DFT results

EAM (force field) predicts that monoclinic TaW<sub>2</sub>Mo<sub>3</sub> (Pm, No. 6) has an incompressibility of 271 GPa.